Computed values

Formula & Space group & Case & Functional & Result & expt. \\
\hline
Al4As4CdMn5Se6 & Pm, monoclinic & - & r²SCAN & mean atomic volume 24.4 Å^3/atom & - \\
PtSbSe & P213, cubic & - & LDA & magnetic moment per atom 0.00 Bohr magnetons per atom & - \\
Ba4Bi2N & I4/mmm, tetragonal & - & r²SCAN+rVV10 & rigidity modulus 17 GPa; tensile modulus 44 GPa & - \\
GaOZr3(1 3 1) surface & Cmcm, orthorhombic & - & r²SCAN & surface energy 1.78 J/m2 & - \\
keatite silica & - & - & r²SCAN & mass density 2.44 g/cm3; decomposition energy (negative if stable) 11 meV/atom; cohesive energy 6.46 eV/atom & SiO2 (hexagonal quartz-like): density 2.65 g/cm³; SiO2 (phase not stated): cohesive energy 1864.9 kJ/mol (standard enthalpy of atomization) \\
B5BeTi3 & Pmma, orthorhombic & - & r²SCAN & mean atomic volume 8.9 Å^3/atom & - \\
Ba3CeSe7 & Imm2, orthorhombic & - & phonons at Γ and the response to a field (r²SCAN+rVV10) & AMSET input static dielectric constant ε0 14.3; effective POP energy 20 meV & - \\
Ba7Zn6Hf4O21 & F-43m & - & r²SCAN & B0 95 GPa & - \\
LaNNi(1 0 2) surface & P42/mmc, tetragonal & nonmagnetic calculation & r²SCAN & surface energy 1.23 J/m2 & - \\
Au8Ca3La3LiMg6Te6 & P4/nmm, tetragonal & - & r²SCAN & rigidity modulus 26 GPa; tensile modulus 68 GPa & - \\
Cd(NH3)2Cl2 (diamminecadmium chloride) & Cmm2, orthorhombic & - & r²SCAN+rVV10 & formation energy per atom -0.74 eV/atom & Cd(NH3)2Cl2 (Cmmm): formation enthalpy -152 kcal/mol, or -0.5992 eV/atom (298 K) \\
Al2RhRu & Fm-3m, cubic & - & GGA-PBEsol & mean atomic volume 13.1 Å^3/atom & - \\
CrB2 (chromium diboride) & P63/mmc, hexagonal & (20-21) face, nonmagnetic calculation & r²SCAN & surface energy 2.79 J/m2 & - \\
Nb3Be2Si2 & Immm & - & r²SCAN & magnetic moment per atom 0.00 Bohr magnetons per atom & - \\
Mg2O9Ta2Zr(11-20) surface & R-3c, rhombohedral & - & r²SCAN & surface energy 1.28 J/m2 & - \\
F2Mg2N2Ti & R-3m, rhombohedral & - & r²SCAN & mass density 3.60 g/cm3; decomposition energy (negative if stable) 67 meV/atom; cohesive energy 5.25 eV/atom & - \\
AlN4TaZn2 & Pc, monoclinic & - & HSE & theoretical minimum vertical gap between the valence and conduction bands 4.53 eV; mass density 6.80 g/cm3; decomposition energy (negative if stable) -12 meV/atom & - \\
LaOSe & I41/acd & - & r²SCAN & magnetic moment per atom 0.00 Bohr magnetons per atom & - \\
BiCsSn & Cmc21, orthorhombic & - & HSE & theoretical energy band gap 0.30 eV & - \\
NbWO5 & C2/c & - & r²SCAN+U & mean atomic volume 12.2 Å^3/atom & - \\
Na3Li3Lu4O9 & R3m & - & HSE06, of the electrons alone, at long wavelengths & n_max − n_min 0.160; refractive index 1.788 & - \\
Sb2O3F3 & Amm2 & - & r²SCAN+rVV10 & formation energy per atom -1.75 eV/atom & - \\
P2SSi2 & Imm2, orthorhombic & - & r²SCAN & rigidity modulus 37 GPa; tensile modulus 89 GPa & - \\
PbS2Sn & Pmc21, orthorhombic & temperature: 600, bands: hse06, carriers: electrons, doping: 19 & strained cells' stresses (r²SCAN+rVV10) & P-wave modulus M as provided to AMSET 65 GPa & - \\